Task: estimate the DFT-PBEsol result for C₂PbSi₂Sn (P3m1, No. 156).
Answer: cell volume per atom 16.9 A^3/atom

Q: What does DFT-PBE give for Hf₂S₃Te₅W₂ (Pm, No. 6) (lattice parameters set to W₂Mo₂S₃Te₅ values)?
A: The average DOS within approximately ±0.4 eV of the Fermi level is 0.653 states/eV per atom.

Q: What does PET-MAD-S 1.6 (machine-learned potential) give for Hg₂MgSe₆Zn₃ (Cm, No. 8)?
A: The cell volume per atom is 25.4 A^3/atom.

Q: What does r2SCAN+D3(BJ) give for MoS₂Se₂W (P6̄m2, No. 187) (ε_[11̄00] = +1%, uniaxial)?
A: The cell volume per atom is 19.3 A^3/atom.

Q: What does GW (G0W0@PBE) give for cubic BP?
A: The calculated band-gap energy is 1.91 eV.
In experiments on BP (F-43m), the band gap is 2.0 eV (zinc blende).

Task: estimate the DFT-PBEsol result for C₃GePb₄ (P4̄m2, No. 115) ((001) in-plane biaxial strain of -2%) (remark: doubtful).
Answer: strain energy 5.163 meV/atom

Task: estimate the DFT (LDA) result for Cu2NiSn (Cmcm).
Answer: average DOS within approximately ±0.2 eV of the Fermi level 0.420 states/eV per atom

Q: What does WC give for Co₂SiW (Fm3̄m, No. 225)?
A: The total magnetic moment per atom is 0.23 Bohr magnetons per atom.